r²SCAN with HSE06 band edges predicts that a tin self-interstitial (Sn(i)) in Sn2O(CN2) (No. 56) (in equilibrium with the phases into which the crystal would decompose) (remark: further charges may be stable) has a formation energy with Fermi level in mid gap of 2.14 eV.

r²SCAN+rVV10 with HSE06 band edges predicts that a strontium monovacancy (V(Sr)) in SrThBr6 (No. 51) has a transition level above valence band (-1/-2) of 1.38 eV and a transition level below conduction band (-1/-2) of 2.43 eV.

r²SCAN+rVV10 with HSE06 band edges predicts that fluorine on the tellurium site (F(Te)) in La2MgZnTe5 (No. 36) (site 4a at 0 0.29 0.02, in the growth that favours it most) (remark: further charges may be stable) has a formation energy with Fermi level at valence band top (charge +1) of 0.48 eV and a formation energy with Fermi level at valence band top (charge 0) of 1.82 eV.

r²SCAN with HSE06 band edges predicts that sodium on the copper site (Na(Cu)) in Na2Cu4S3 (No. 12) (site 4i at 0.47 0 0.87, in the growth that favours it most) has a formation energy with Fermi level in mid gap of 1.08 eV.

r²SCAN+rVV10 with HSE06 band edges gives interstitial H in SiS2 (P21/c) (in the growth that favours it most) a formation energy with Fermi level at valence band top (charge +1) of -0.32 eV, a formation energy with Fermi level at valence band top (charge 0) of 2.77 eV and a formation energy with Fermi level at valence band top (charge -1) of 4.43 eV.

r2SCAN meta-GGA gives the (130) surface of Hf3ZnN (Cmcm) (ending in Zn over 3 Hf) a work function of 3.91 eV.

r²SCAN+rVV10 with HSE06 band edges predicts that oxygen on the phosphorus site (O(P)) in AgP15 (No. 2) (site 2i at 0.37 0.55 0.63) has a transition level above valence band (+1/-1) of 1.10 eV and a transition level below conduction band (+1/-1) of 0.55 eV.

r2SCAN meta-GGA gives Nb3Si2(100) surface (No. 127) (a half-occupied layer of Nb termination above Si) a surface energy of 2.39 J/m².

DD-RSH-CAM gives an oxygen monovacancy (V(O)) in SrWON2 (No. 1) (site 1a at 0.49 0.0 0.04) (remark: further charges may be stable) a transition level above valence band (+2/0) of 1.24 eV and a transition level below conduction band (+2/0) of 0.28 eV.

r2SCAN meta-GGA predicts that the (100) surface of Zn4OS3 (P-43m) (ending in half a plane of Zn over OS and, on the other side, ending in half a plane of Zn over 2 S) has a mean surface energy of 0.77 J/m² and a mean tensile surface stress averaged over directions of -0.6 N/m.

HSE06 hybrid DFT predicts that the tungsten-hydrogen pair (W(Hf)–H(i)) in HfZrO4 (No. 7) (an ordered alloy) has a transition level above valence band (+3/+2) of 2.90 eV, a transition level below conduction band (+3/+2) of 2.68 eV, a transition level above valence band (+2/+1) of 3.21 eV, a transition level below conduction band (+2/+1) of 2.37 eV, a transition level above valence band (+1/0) of 3.80 eV and a transition level below conduction band (+1/0) of 1.78 eV.

HSE06 hybrid DFT gives Ba2BiAlS5(010) surface (No. 62) (Ba termination above S, from the bulk band edges) an electron affinity of 1.13 eV.